Li2HfO3 [C2/c] / DFT (PBEsol) (remark: without LO-TO splitting) / highest phonon wavenumber at q = 0 (without LO–TO splitting): 747 cm^-1
cubic magnesium phosphide / DFT (r2SCAN) / electron effective mass: 0.33 m_0
trigonal HfSSe [P3m1], +1% strain applied along the [11$\bar{2}$0] axis / PBE+D3(BJ) (remark: without LO-TO splitting) / highest phonon wavenumber at q = 0 (without LO–TO splitting): 302 cm^-1
WZ aluminum arsenide / DFT (PBEsol) / elastic stiffness constant C$_{13}$: 35.75 GPa / elastic stiffness constant C$_{33}$: 147.5 GPa / elastic stiffness constant C$_{44}$: 31.34 GPa / ν$_{H}$: 0.271 / empirically predicted hardness H$_{V}$: 5.871 GPa / longitudinal acoustic velocity (polycrystalline average): 5.780 km/s [experimental value: AlAs (F-43m): longitudinal speed of sound 5.7 km/s (approximate, derived from GaAs/AlAs superlattice line frequencies with elastic model, along growth axis, Raman folded acoustic phonons); AlAs (sphalerite, F-43m): microindentation hardness 500 kgf/mm², or 4.9 GPa (50 g load); AlAs (zincblende, F-43m): Poisson's ratio 0.26]
monoclinic FeKTe$_{2}$ [C2/c] / DFT (PBEsol) / maximum local spin moment: 2.684 μB
trigonal Zn$_{4}$S$_{3}$Te [P3m1] / DFT (PBEsol) / a: 3.911 Å / c: 12.86 Å / density: 4.731 g cm⁻³ / mean nearest-neighbour (NN) spacing: 2.354 Å
cubic Al$_{2}$AsSb [F$\bar{4}$3m] / hybrid DFT (HSE06) (remark: doubtful: it includes the strain energy of another functional's geometry) / energy relative to the ordered P$\bar{4}$m2 structure: 6.887 meV/atom
cubic Ga$_{4}$PN$_{3}$ [P$\bar{4}$3m], P = 15 GPa / GFN1-xTB (tight binding) / atomic volume: 13.4 Å³ per atom
wurtzite cadmium sulfide / PBEsol+D3(BJ) / polycrystalline shear modulus in the Voigt-Reuss-Hill approximation: 14.99 GPa / Young's modulus (Voigt–Reuss–Hill average): 42.07 GPa / elastic stiffness constant C$_{11}$: 91.88 GPa / elastic stiffness constant C$_{12}$: 65.23 GPa / elastic stiffness constant C$_{13}$: 57.35 GPa [experimental value: shear modulus 15 GPa (hexagonal, 293 K, polycrystal average from single-crystal data), Young's modulus 45 GPa, C11 85.65 GPa (hexagonal, single crystal, constant electric field), C12 50.4 GPa (wurtzite), C13 45.67 GPa (B4 (α-ZnS type), 300 K)]
Pb3Ti2SnO9 [Cm] / DFT (PBEsol) (remark: doubtful) / electron effective mass: 1.36 m_0
CdZnTe2 [I-42d] / DFT (PBEsol) / atomic volume: 30.6 Å³ per atom
rhombohedral Mo$_{2}$WNb$_{2}$ [R$\bar{3}$m] / PET-OMAD-S (machine-learned potential) / elastic stiffness constant C$_{44}$: 87.87 GPa / ν$_{H}$: 0.345 / longitudinal acoustic velocity (polycrystalline average): 5.281 km/s / speed of sound (shear waves, polycrystal): 2.568 km/s / Θ$_{D}$ (elastic): 339.4 K
cubic PtSTe [F$\bar{4}$3m] / DFT (r2SCAN) / polycrystalline shear modulus in the Voigt-Reuss-Hill approximation: 25.19 GPa / Young's modulus (Voigt–Reuss–Hill average): 64.84 GPa / elastic stiffness constant C$_{11}$: 74.35 GPa / elastic stiffness constant C$_{12}$: 38.89 GPa / elastic stiffness constant C$_{44}$: 31.87 GPa
monoclinic SnSiO$_{4}$ [C2], -2% strain applied along the [001] axis / HSE06@PBE / computed direct band gap: 4.681 eV
rhombohedral Zn$_{2}$Co$_{3}$ [R$\bar{3}$m], spin-polarized, FM / DFT (PBE) / electronic density of states near the Fermi level (within about 0.4 eV): 0.946 states/eV per atom / degree of spin polarisation around E$_{F}$: -56.36 % / maximum local spin moment: 1.556 μB
tetragonal Ti$_{4}$CaSrBa$_{2}$O$_{12}$ [I4/mmm], under biaxial strain of +1% in the (110) plane / DFT (LDA) / energy relative to the unstrained structure: 2.619 meV/atom / mean in-plane normal stress in the tension-positive convention: 3.597 GPa